1. Sr₂CdI₆ in P3̄1m, at 3 GPa: r2SCAN+D3(BJ) volume 37 Å³/atom
2. CoNiAl₂ in Cm: HSEsol density of states within about 0.2 eV of the Fermi level 0.328 states/eV per atom, mean Fermi velocity 5.312 10⁵ m/s